According to EAM (force field), Co₂CuNi (Pmm2, no. 25) (-2.4% biaxial strain in the (001) plane) has an energy relative to the unstrained structure of 11.65 meV atom⁻¹ and an average in-plane stress (tensile positive) of -7.063 GPa.

At the GGA-PBE level, rock-salt lead telluride (Fm-3m, no. 225) shows an a-axis lattice constant of 6.563 Å, a D_calc of 7.868 g/cm³ and an average distance from each atom to its closest neighbor of 3.281 Å. Experimentally, it has a = 6.45 Å (286 K) and a density of 8.24 g/cm³ (rock-salt).